DFT-PBE predicts that Ga3FeO6 (R3) (remark: doubtful: it includes the strain energy of another functional's geometry) has an alloy formation enthalpy from the R-3c parent compounds Fe2O3 and Ga2O3 of 18.38 meV per atom.